Cs₅Na₄Ce₃F₁₈ (space group P2₁, no. 4) was studied in r²SCAN+U, where its ρ_calc equals 4.36 g cm⁻³ and its energy relative to competing phases equals 29 meV/atom. Within HSE, YCdSbTe (space group P3m1, no. 156) is found to have a calculated E_gap of 1.1 eV. NaNiH₃ (space group Pm3̄m, no. 221) was studied in r²SCAN, where its ρ_calc equals 3.60 g cm⁻³, its energy relative to competing phases equals -6 meV/atom and its cohesive energy of the solid equals 2.78 eV per atom. Tl2GaTe3O12 (space group R-3m) was studied in r²SCAN, where its mean atomic volume equals 14 Å³/atom. Within r²SCAN, Na₃Mg₂Cd₄P₅ (space group R3̄m, no. 166) is found to have an enthalpy of formation of -0.4 eV per atom. NbTe₂I₂ (space group P1̄, no. 2) was studied in r²SCAN+rVV10, where its ρ_calc equals 5.97 g cm⁻³, its energy relative to competing phases equals 23 meV/atom and its cohesive energy of the solid equals 3.41 eV per atom. alpha-PbO2-type MnF₂ was studied in r²SCAN, where its r²SCAN-calculated μ_0M_s equals 0.00 T. Ar₂LaInF₆ (space group Fm3̄m, no. 225) was studied in HSE, where its calculated E_gap equals 8.4 eV. Within r²SCAN+rVV10, SrSnF₄ (space group P4/nmm, no. 129) is found to have a ρ_calc of 5.10 g cm⁻³, an energy relative to competing phases of 15 meV/atom and a cohesive energy of the solid of 4.85 eV per atom. GdPdSi (space group Pnma) was studied in r²SCAN, where its ρ_calc equals 8.41 g cm⁻³, its cohesive energy of the solid equals 5.22 eV per atom and its total DOS at the Fermi energy equals 0.53 per eV per atom. Within r²SCAN, Rb₂Fe₃O₂(BO₃)₂ (space group C2, no. 5) is found to have a magnetization M of 0.3 μ_B/atom. colquiriite-type LiSrGaF6 (space group P-31c) was studied in GGA-PBE, where its calculated E_gap equals 6.3 eV.